First-principles data

BiCa2F (P2_1/c), (001) face, 3.4 Å thick film by HSE06 => average distance from each atom to its closest neighbor 2.423 Å, separation of the film's two opposite outermost atomic planes 1.249 Å, smallest interatomic separation 2.174 Å